Compound; Space group; System; Functional; Remark; Mean electron mass [m_e]
YIn3AlN5; Imm2; at the lattice parameters of ScIn3AlN5; mTASK; -; 0.18
AlN; F-43m; -; DFT (LDA); -; 0.37
CO2; Pa-3; under 2 GPa pressure; r²SCAN-L; -; 0.75
CdH12TeO9; R3; -; DFT (r2SCAN); doubtful; 1.43
Ba2SrCaTe4; P2/m; -; DFT (r2SCAN); doubtful; 0.38
C2H6Cl5SeTa; Cmc21; +1% biaxial strain in the (001) plane; HSE06+D3; doubtful; 5.33
H4NiNBr3; P6_3; -; DFT (r2SCAN); doubtful; 5.50
CsGeI2Br; Pmmm; -; PBEsol+D3(BJ); -; 0.18